A-type lanthanum oxide, Cr substitutional on La
functional: r2SCAN with HSE06 band edges
remark: this method missed its lab check
upper limit of the stable charge-state range: 3 e
lower limit of the stable charge states: -3 e

thermal ALD of Ru on Ru(0001) from Ru(CH2CHCHCH2)(CO)3, then CH3CH2I, then H2, doses: 10 Pa for 2 s then 100 Pa for 10 s then 100 Pa for 10 s, with 5 s purges
functional: a mean-field microkinetic model on RPBE//rev-vdW-DF2 (worse than guessing on published processes)
remark: this model missed its lab check; the precursor already loosens a ligand as it lands; the model has no sink for the precursor's carbon, so any that stays limits growth; self-limited growth, with solid C favoured
net growth per cycle (GPC) of Ru at 300 °C: 2.3 atoms/nm²
net growth per cycle (GPC) of Ru at 400 °C: 3.2 atoms/nm²

Pca2₁ Hf0.5Zr0.5O2 with 6.25% Ce on the cation sites, polar-phase (111) in-plane lattice, ε_∥ = +3%, this phase in its lowest-energy epitaxial orientation, single quasirandom Hf15Zr15Ce2O64 supercell
functional: DFT (PBEsol)
remark: not checked against measurements
computed energy gap (counting any defect levels): 2.01 eV

a free-standing (11-20) film of 10 cation layers cut from wurtzite (P63mc) AlN, at +2% biaxial strain, bare
functional: r2SCAN+rVV10
remark: not checked against measurements; the k-mesh can miss a band edge
mean electron affinity χ of the two faces, referenced to the bulk conduction band minimum: 1.62 eV

amorphous 1:1:4 indium-gallium-zinc oxide, In atom (bonded to 5 O; 2.48 Å from the defect) at an O vacancy holding two H (charge 0; as two H on metals; the missing O was bonded to 4 Zn; nearest metals Zn at 1.9 Å, Zn at 2.0 Å, Zn at 2.1 Å, Zn at 2.1 Å and Zn at 3.7 Å)
functional: LAK on r2SCAN geometries
remark: such values missed their lab check, which had only other elements; a learned potential made the glass; includes a lasting rearrangement of the glass
C_Q (e²qQ/h) of ¹¹⁵In: 189 MHz

amorphous In-Ga-Zn oxide (In:Ga:Zn = 4:1:1), Ga atom (bonded to 5 O; 2.96 Å from the defect) at an O vacancy holding one H (charge -1; as H on metal; the missing O was bonded to 2 In and 2 Ga; nearest metals Ga at 1.8 Å, Ga at 2.2 Å, In at 2.3 Å, In at 2.3 Å and Ga at 3.4 Å)
functional: r2SCAN meta-GGA
remark: not checked against measurements; a learned potential made the glass; the structure isn't a minimum in HSE06; it may ionize in a larger cell; metals trap two of the electrons, and in HSE06 such forms are almost never as stable as charge +1; without the cell's charged background, about 0.2 eV higher per unit of positive charge; with the core hole its sign may differ
initial-state Ga 1s core-level binding energy shift relative to the Ga average in the defect-free film: 0.10 eV
initial-state Ga 1s core-level shift (CLS) from the same atom's binding energy in the pristine structure: -0.04 eV

gas-phase reaction Rh(CH2CHCH2)3 + HCOOH → Rh(CH2CHCH2)2(HCOO) + CH3CHCH2
functional: ωB97M-V//ωB97X-D3(BJ)
Eckart tunneling correction factor for the highest transition state at 100 °C: 3.4
Eckart tunneling correction factor for the highest transition state at 200 °C: 2
Eckart tunneling correction factor for the highest transition state at 300 °C: 1.6
Eckart tunneling correction factor for the highest transition state at 400 °C: 1.4

clean (111) surface of iridium, C atom (bonded to 3 F, and to Ir of the surface) of intact adsorbed CF3, surface coverage 0.98 nm⁻²
functional: RPBE ΔSCF on r2SCAN+rVV10 geometries
remark: not checked against measurements
shift in C 1s core ionisation energy (binding energy plus adsorbate-free surface work function) relative to carbon attached to 4 H in CH4 gas: 3.66 eV

amorphous In-Ga-Zn oxide (In:Ga:Zn = 5:1:6), Zn atom (bonded to 4 O; 3.88 Å from the defect) at an O vacancy holding two H (charge 0; as two H on metals; the missing O was bonded to 1 In, 1 Ga and 1 Zn; nearest metals Zn at 1.9 Å, Ga at 1.9 Å, In at 2.3 Å, Zn at 3.4 Å and Zn at 3.5 Å)
functional: LAK on r2SCAN geometries
remark: such values missed their lab check; a learned potential made the glass
nuclear quadrupole coupling constant C_Q of ⁶⁷Zn: 35.3 MHz

organosilicate glass (SiCOH) with one methyl group to three Si (modelled as Si30C10O55H30), reaction Si-O + NH3 → Si-NH2 + H-O of one molecule with one Si-O bond, at one 1.6 Å bond picked as typical, with the attacked Si bonded to 4 O, and the leaving O to 2 Si at an angle of 153° to the bond
functional: rev-vdW-DF2 on r2SCAN+rVV10 geometries
remark: barely checked against measurements; the glass is a bond-switching model; probably about 0.2 eV too low, to judge by coupled cluster on molecules
barrier height ΔE‡ relative to the infinitely separated molecule and glass: 1.78 eV
activation barrier ΔE‡ referenced to the molecule's most stable precursor state at the bond: 0.55 eV

S⁻ formation from gas-phase TaS by electron attachment with loss of atomic Ta
functional: ωB97M-V//ωB97X-D3(BJ)
remark: not checked against measurements; unsure, as CCSD(T) disagrees; includes a large, rough spin-orbit shift; a ground state's spin is unsure; an atom's spin-orbit lowering may be too small
thermochemical onset at 0 K: 3.10 eV

near-interfacial V_O defect with one N atom added, a-Al2O3 on a-InGa3Zn2O8, distance from interface 1 into the amorphous InGa3Zn2O8: 0.3 Å
functional: HSE06 hybrid DFT
remark: one site in one model
net spin polarization N↑ − N↓ in charge state +2: 1 μ_B
shortest bond distance from the N atom, to a neighbouring O, charge state +2: 1.327 Å
IAO charge on the nitrogen atom (q = +2): -0.38 e
largest Hirshfeld-projected spin on any one atom, an N atom, charge state +2: 0.58 μ_B